First-principles data

[GFN1-xTB (tight binding)] ordered Si0.5Ge0.5 (P6_3/mmc): density of states within about 0.2 eV of the Fermi level = 0.488 states/eV per atom, mean Fermi velocity = 6.331 10⁵ m/s, energy relative to the P3m1 structure = 364.4 meV/atom